{"compound": "GeAsS3F", "space_group": "C2/m, monoclinic", "method": "r2SCAN+rVV10", "V/N [Å^3/atom]": 23}
{"compound": "Ga8BiAs7", "space_group": "F-43m, cubic", "method": "r²SCAN", "V/N [Å^3/atom]": 24}
{"compound": "Li6Cu7", "space_group": "R-3m", "method": "r²SCAN", "V/N [Å^3/atom]": 14}
{"compound": "NiZnAs", "space_group": "F-43m, cubic", "method": "r2SCAN+rVV10", "V/N [Å^3/atom]": 15}
{"compound": "NiInSn", "space_group": "F-43m, cubic", "method": "r²SCAN", "V/N [Å^3/atom]": 20}
{"compound": "AlP2O6NH3F", "space_group": "P3, trigonal", "method": "r²SCAN", "V/N [Å^3/atom]": 10}
{"compound": "Ca3MoO6", "space_group": "R-3, rhombohedral", "method": "r²SCAN", "V/N [Å^3/atom]": 14}
{"compound": "EuAg8Hg15Ga8S32", "space_group": "P-4, tetragonal", "method": "r²SCAN", "V/N [Å^3/atom]": 24}
{"compound": "La2ScAlO6", "space_group": "P21/c, monoclinic", "method": "r²SCAN", "V/N [Å^3/atom]": 12}
{"compound": "InAlP2", "space_group": "P-4m2", "method": "r²SCAN", "V/N [Å^3/atom]": 23}
{"compound": "RbTm5TeS7", "space_group": "Cm, monoclinic", "method": "r2SCAN+rVV10", "V/N [Å^3/atom]": 26}
{"compound": "TlIn7P8S32", "space_group": "P-4, tetragonal", "method": "HSE06+D3", "V/N [Å^3/atom]": 23}
{"compound": "Ca3La2Th4Sb9", "space_group": "Immm, orthorhombic", "method": "r²SCAN", "V/N [Å^3/atom]": 33}
{"compound": "InGaAs2", "space_group": "I-42d", "method": "r2SCAN+rVV10", "V/N [Å^3/atom]": 25}
{"compound": "LiHfCu4", "space_group": "F-43m, cubic", "method": "r²SCAN", "V/N [Å^3/atom]": 14}
{"compound": "CsTa16Si4Te16", "space_group": "P422, tetragonal", "method": "r2SCAN+rVV10", "V/N [Å^3/atom]": 28}